Q: What does r²SCAN give for Rb4K3F8 [C2/m]?
A: The first-neighbor distance r(Rb–F) is 2.62 Å and the first-neighbor distance r(K–F) is 2.70 Å.

Q: What does r²SCAN give for Mg2ZrZn4 [Immm]?
A: The smallest zinc–zinc separation d_min is 2.46 Å, the first-neighbor distance r(Mg–Zn) is 2.82 Å and the first-neighbor distance r(Zr–Zn) is 2.95 Å.

Task: estimate the r2SCAN+rVV10 result for LiCeYS4 [Imma].
Answer: first-neighbor distance r(Li–S) 2.55 Å, first-neighbor distance r(Ce–S) 2.70 Å and first-neighbor distance r(Y–S) 2.73 Å

Task: estimate the r²SCAN result for RuRh2Pt [P4/mmm].
Answer: first-neighbor distance r(Ru–Rh) 2.65 Å and smallest platinum–platinum separation d_min 2.70 Å

Task: estimate the r²SCAN result for Mn4FeGe3 [P-31m].
Answer: first-neighbor distance r(Mn–Fe) 2.47 Å and first-neighbor distance r(Mn–Ge) 2.48 Å

Q: What does r²SCAN give for Sr2Mn2CuAs2O2 [I-4m2]?
A: The first-neighbor distance r(Mn–O) is 2.03 Å, the first-neighbor distance r(Cu–As) is 2.51 Å, the first-neighbor distance r(Mn–As) is 2.51 Å and the first-neighbor distance r(Sr–O) is 2.63 Å.

Q: What does r²SCAN give for Ca2Zn6Ge3 [P-62m]?
A: The first-neighbor distance r(Zn–Ge) is 2.48 Å, the smallest zinc–zinc separation d_min is 2.48 Å and the first-neighbor distance r(Ca–Ge) is 3.16 Å.

Task: estimate the r2SCAN+rVV10 result for Rb2LiVTe4 [Fddd].
Answer: first-neighbor distance r(V–Te) 2.50 Å, first-neighbor distance r(Li–Te) 2.73 Å and first-neighbor distance r(Rb–Te) 3.71 Å

Task: estimate the r²SCAN result for Ta4CuGe [P4/mcc].
Answer: smallest copper–copper separation d_min 2.53 Å, smallest germanium–germanium separation d_min 2.53 Å and first-neighbor distance r(Ta–Cu) 2.62 Å

Task: estimate the r²SCAN result for LuAg2ScO4 [P-3m1].
Answer: first-neighbor distance r(Ag–O) 2.07 Å, first-neighbor distance r(Sc–O) 2.15 Å and first-neighbor distance r(Lu–O) 2.20 Å

Task: estimate the r2SCAN+U result for TlPuCl5 [C2/c].
Answer: first-neighbor distance r(Pu–Cl) 2.54 Å and first-neighbor distance r(Tl–Cl) 3.21 Å

Q: What does r2SCAN+rVV10 give for Pb4I3Br5 [P3m1]?
A: The first-neighbor distance r(Pb–Br) is 3.05 Å and the first-neighbor distance r(Pb–I) is 3.22 Å.

Q: What does r²SCAN give for Ba8Pd2PtIn [P2/m]?
A: The first-neighbor distance r(Ba–Pt) is 3.11 Å, the first-neighbor distance r(Ba–Pd) is 3.19 Å and the first-neighbor distance r(Ba–In) is 3.47 Å.

Task: estimate the r²SCAN result for Nb5Ir4Zn [P4/mmm].
Answer: first-neighbor distance r(Nb–Ir) 2.78 Å and first-neighbor distance r(Nb–Zn) 2.84 Å

Q: What does r²SCAN give for HfCo6Si6 [P6/mmm]?
A: The first-neighbor distance r(Co–Si) is 2.33 Å, the smallest silicon–silicon separation d_min is 2.33 Å and the first-neighbor distance r(Hf–Si) is 2.57 Å.

Q: What does r2SCAN+rVV10 give for C14H18O10S2 [P-1]?
A: The first-neighbor distance r(H–O) is 1.01 Å, the first-neighbor distance r(C–H) is 1.08 Å, the first-neighbor distance r(C–O) is 1.22 Å, the smallest carbon–carbon separation d_min is 1.39 Å and the first-neighbor distance r(O–S) is 1.54 Å.